Simulation summary

With HSE06 on r2SCAN geometries, we obtain for an O atom (bonded to 3 In and 1 Ga; 3.04 Å from the defect) at interstitial H (charge +1; as a hydroxyl; nearest metals In at 2.3 Å, In at 2.5 Å, In at 2.8 Å, In at 2.8 Å and In at 2.8 Å) in amorphous ternary oxide containing indium and gallium in a mole ratio of 2 to 1 (remark: such values missed their lab check; a learned potential made the glass) a quadrupole coupling C_Q of ¹⁷O of -2.67 MHz.

With RPBE//r2SCAN+rVV10, we obtain for the reaction O-H* + O-SiH3* → (O)2SiH2* + H2 (later ligand exchange; following O-H* + SiH3(NiPr2) → O-SiH3* + HNiPr2; the grafted Si is bonded to one O of the surface) on α-cristobalite SiO₂(101) with a single-silanol surface concentration of 4.9 × 10¹⁴ cm⁻² (periodic cell with a 1.63 nm² cross section) (remark: not checked against measurements) a reaction energy (to the separated products) of -0.62 eV, a reaction energy (to the adsorbed products, before desorption) of -0.55 eV and a desorption energy of the gaseous product of -0.06 eV.

Calculations on Co (P63/mmc) (in tension along [0001], other stresses relaxed) with DFT-PBEsol (remark: past the first instability in PBEsol) yield a volume change (at 12.5% tensile strain) of 8.3 %, a volume change (at 15% tensile strain) of 10.1 %, a volume change (at 17.5% tensile strain) of 11.9 %, a volume change (at 20% tensile strain) of 13.7 %, a volume change (at 22.5% tensile strain) of 15.5 % and a volume change (at 25% tensile strain) of 17.4 %.

Calculations on a Si atom (bonded to 3 H and N; one of 2 alike) of intact adsorbed trisilylamine on bare monoclinic ZrO2(-111) (coverage 0.75 per nm²) with HSE06 ΔSCF on r2SCAN+rVV10 geometries (remark: its lab check passed, but had no case like this; at best metastable, as a reacted form is lower) yield a core-level Si 2p3/2 binding energy (from the vacuum level of the adsorbate-free surface, calibrated to one measured line) of 105.95 eV.

Calculations on a molecule of O₂ occupying an interstice of an amorphous InGaZnO₄ network quenched at 3 kelvin per picosecond (mean of void-adjacent sites) with HSE06 (relaxed in HSE06) + transition-state theory with r2SCAN prefactors (remark: a learned potential made the glass; not checked against measurements; it may sooner change its charge at most sites; a lower hop is often missed; one hop doesn't show how mobile it is) yield a log10 of the lowest-barrier hop's rate per second (charge 0, O2 moves to another place, at 100 °C) of -10.7, a log10 of the lowest-barrier hop's rate per second (charge 0, O2 moves to another place, at 250 °C) of -4.2 and a log10 of the lowest-barrier hop's rate per second (charge 0, O2 moves to another place, at 400 °C) of -0.6.

With RPBE on rescaled r2SCAN geometries, we obtain for interstitial I in OsAl (Pm-3m) (most stable site, I takes a site of Al and pushes that atom out, I next to 8 Os and 7 Al, host Al displaced off the lattice sites, I taken from HI with release of H2) (remark: not checked against measurements; the lowest interstitial has a host atom off its site, which may take a high barrier to reach; the small cell strains the interstitial, raising its energy) a solution energy (without zero-point energy) of 10.22 eV and a solution energy (with zero-point energy from r2SCAN) of 10.25 eV.

With r2SCAN+rVV10, we obtain for a gain peak (mostly the O-H stretch of hydrogen-bonded OH bonded to three Ti; the higher in wavenumber of 2 such) in the infrared difference spectrum (after less before, reacting groups only, field normal to the surface, 20 cm-1 line width) of the step O-H* + MoO2Cl2 → O-MoO2Cl* + HCl on O-terminated TiN(111) (a full O layer at the next N sites) with H on 1/3 of the O atoms (lateral cell size 0.9 nm²) (remark: such values missed their lab check in r2SCAN+rVV10; an idealized termination; the product may have lower forms) a harmonic wavenumber of 3486 cm-1.

With r2SCAN molecular dynamics, we obtain for the recoil ejection of H from the surface of (111) surface of copper, initially bare, with 1.5 hydrogen atoms added per square nanometer (individual trajectory of hydrogen recoiling perpendicularly outward from the very top of the slab, initial kinetic energy 2.719 eV, 3 H–Cu bonds to the surface, 0 K, 0.66 nm² cell) a greatest force pulling the H back of 1.91 eV/Å, a rise of the H at the greatest force of 0.89 Å, an angle of its flight from the normal (as the H comes clear) of 2 degrees, a kinetic energy of its lateral motion (as the H comes clear) of 0.00 eV, a kinetic energy of the slab (as the H comes clear) of 0.01 eV and a largest displacement in the slab (as the H comes clear) of 0.01 Å.

With r2SCAN ΔSCF, we obtain for substitutional Sr on the La site complexed with substitutional Si on the La site in hexagonal La₂O₃ (No. 164) (charge 0, atom: Sr with 7 O at 2.41 to 2.90 Å, part of the defect) (remark: such values missed their lab check, which had only other elements) a core-level Sr 3d binding-energy shift (relative to Sr on La's site at charge -1) of 0.24 eV, an initial-state part of the Sr 3d shift (relative to Sr on La's site at charge -1) of 0.22 eV and a final-state (screening) part of the Sr 3d shift (relative to Sr on La's site at charge -1) of 0.02 eV.

Calculations on OH adsorbed on the η2-phase CuAl (001) surface, Al/Cu-terminated, in the b < c < a cell setting (simulation cell of 1.23 nm² in the surface plane) with rev-vdW-DF2 (remark: not checked against measurements; the surface itself rearranges; may be far too high, as forms that rebuild the surface were set aside) yield a mean formation energy per adsorbate (10.6 per nm², against H2O(g) and H2(g)) of -1.35 eV.

Calculations on CHNCH_ads on platinum (111) with r2SCAN+rVV10//rev-vdW-DF2 (remark: the same calculation in rev-vdW-DF2 missed its lab check) yield a formation energy (against CH4(g), NH3(g) and H2(g)) of 3.17 eV.

Calculations on Re3 cluster on Al(111) (best structure from the search, no reaction with the substrate) with DFT-PBEsol (remark: the same calculation in r2SCAN+rVV10 missed its lab check; rests on an intact structure that is metastable against reacting with the surface) yield a binding energy per atom against isolated adatoms (positive if bound) of 1.18 eV, an energy to detach one atom as an isolated adatom of 1.74 eV, an energy per atom relative to the bulk metal of 2.52 eV and a binding energy per atom against free atoms (positive if bound) of 6.27 eV.

With LAK on r2SCAN geometries, we obtain for an O atom (bonded to 2 Ga and 2 Zn; 3.73 Å from the defect) at interstitial H (charge -1; as H on metal; nearest metals Zn at 1.7 Å, Ga at 1.8 Å, Zn at 2.6 Å, Ga at 2.7 Å and Zn at 2.7 Å) in amorphous ternary oxide containing gallium and zinc in a mole ratio of 1 to 1 (remark: such values missed their lab check; a learned potential made the glass; usually not the lowest form at this charge) a quadrupole coupling C_Q of ¹⁷O of 2.29 MHz.

Calculations on the gas-phase reaction SnCpMe3 → SnMe3 + Cp with a collision-limit estimate on CCSD(T)//PBE0-D3(BJ) (remark: not checked against measurements) yield a log10 of an upper bound on the high-pressure rate constant in s⁻¹ (400 °C) of 0.3.

Calculations on Al(CH₂CHCH₂)Cl on Al-terminated Ni₂Al₃(101̄1) with optB88-vdW//rev-vdW-DF2 (remark: the same calculation in rev-vdW-DF2 missed its lab check) yield a formation energy (against Al(s), CH4(g), HCl(g) and H2(g)) of -0.11 eV.

With HSE06 ΔSCF on r2SCAN+rVV10 geometries, we obtain for a surface Hf atom (bonded to 6 O, and to Cl of the adsorbate; 1.6 Å below the adsorbate-free surface's top heavy atom; one of 2 alike) beside intact adsorbed NbCl5 on hydroxylated monoclinic HfO2(-111), with 2.3 terminal OH and 2.3 bridging OH per nm² (coverage 0.76 per nm²) (remark: its lab check passed, but had no case like this; a bond of the surface opens; less sure for a transition metal in a compound) a core-level Hf 4f7/2 binding-energy shift (relative to the substrate's own line) of 0.22 eV.

Calculations on an O atom (bonded to 4 In; 3.98 Å from the defect) at interstitial H (charge -1; as H on metal; nearest metals Zn at 1.8 Å, In at 1.9 Å, In at 2.9 Å, In at 3.3 Å and In at 3.4 Å) in amorphous InGaZnO_x (In/Ga/Zn molar ratio 10/1/1) with DFT-r2SCAN (remark: not checked against measurements; a learned potential made the glass; the structure isn't a minimum in HSE06; usually not the lowest form at this charge; without the cell's charged background, about 0.2 eV higher per unit of positive charge; with the core hole its sign may differ) yield an initial-state O 1s binding-energy shift (relative to its element's mean in the defect-free film) of -0.43 eV and an initial-state O 1s binding-energy shift (relative to the same atom without the defect) of -0.21 eV.

Calculations on the reaction Pt(CH3)3(Cp)* → Pt(CH3)2(Cp)* + CH3* on Si-terminated PtSi(011) (axes b < a < c) precovered with 3.8 CH3 per nm² (simulation cell of 1.58 nm² in the surface plane) with rev-vdW-DF2 (remark: this method missed its lab check on clean surfaces' barriers; the saddle is mainly another motion than the bond's breaking; it binds differently on the clean surface) yield an energy of the transition state less that on the clean surface, both relative to the gas of -0.31 eV.

With r2SCAN molecular dynamics, we obtain for the recoil ejection of SiBr from the surface of pristine Si(100) in the p(2×2) buckled-dimer reconstruction after an uptake of 3.4 HBr nm⁻² (T = 0 K, supercell area 1.18 nm², one trajectory following a 19.03 eV outward normal recoil of the whole SiBr species, with its Si atom 2.07 Å deeper than the topmost atom and 3 Si–Si bonds to the surface) a gain in potential energy (at 72.39 fs) of 8.41 eV, a gain in potential energy (at 84.35 fs) of 9.27 eV, a gain in potential energy (at 96.89 fs) of 9.86 eV, a gain in potential energy (at 109.94 fs) of 10.25 eV and a gain in potential energy (at 123.14 fs) of 10.32 eV.

With B3LYP-D4/C-PCM, we obtain for the second intermediate for oxidative attack of aqueous H₂SO₅ on the Si-Ge bond of the SiGe model cluster SiH(GeH₃)(OH)-GeH₃ (3 further explicit waters, etchant at 1 mol/L, its parts already together, multistep oxidation; at this point: adduct) a Si-Ge distance (bond to the leaving group) of 2.395 Å.

With LAK on r2SCAN geometries, we obtain for an O atom (of a hydroxyl; neighbours Ga at 1.84 Å (which has 4 O), Zn at 1.89 Å (4 O); H at 0.987 Å; 0.99 Å from the defect) at interstitial H (charge +1; as a hydroxyl; nearest metals Zn at 2.4 Å, Ga at 2.5 Å, Ga at 2.8 Å, Ga at 2.8 Å and Ga at 2.9 Å) in amorphous ternary oxide containing gallium and zinc in a mole ratio of 2 to 1 (remark: such values missed their lab check; a learned potential made the glass; includes a lasting rearrangement of the glass) a quadrupole coupling C_Q of ¹⁷O of 6.36 MHz and a field-gradient asymmetry η of 0.84.

With rev-vdW-DF2, we obtain for the reaction Ru(CH2CHCHCH2)(PhEt)* → Ru(CH2CHCHCH2)* + PhEt* on Ru(0001) precovered with 0.6 PhEt per nm² (1.59 nm² cell, PhEt: ethylbenzene) (remark: this method missed its lab check on clean surfaces' barriers; a bond is so stretched that an adsorbate may be little more than its pieces; the top lies below the separated reactants or products) an activation barrier from the adsorbed reactant of -0.08 eV.

With TASK, we obtain for an interstitial H atom near the interface of a HfO₂ layer on Ge(001) (0.2 Å into the Ge from interface 1, the upper (001) face of Ge against HfO2, bonded to 1 O at charge +1, bonded to 1 O at charge -1) (remark: one site in one model; shallow levels aren't counted; includes a wider rearrangement of the stack) a stable charge across the gap of Ge of 1 e.

Calculations on an O atom (of a hydroxyl; neighbours Zn at 1.91 Å (which has 4 O), In at 2.16 Å (5 O), In at 2.17 Å (6 O); H at 1.073 Å; 1.07 Å from the defect) at interstitial H (charge +1; as a hydroxyl; nearest metals Zn at 2.4 Å, Zn at 2.5 Å, In at 2.6 Å, In at 2.7 Å and In at 2.7 Å) in amorphous ternary oxide containing indium and zinc in a mole ratio of 1 to 3 with DFT-r2SCAN (remark: not checked against measurements; a learned potential made the glass; without the cell's charged background, about 0.2 eV higher per unit of positive charge; with the core hole its sign may differ) yield an initial-state O 1s binding-energy shift (relative to its element's mean in the defect-free film) of 0.49 eV and an initial-state O 1s binding-energy shift (relative to the same atom without the defect) of 0.95 eV.